First-principles data

compound, symmetry, case, theory, lowest energy change on exchanging the positions of two dissimilar atoms [eV]
Fe2CoPt5, P4/mmm, elements: metals, r2SCAN, -0.09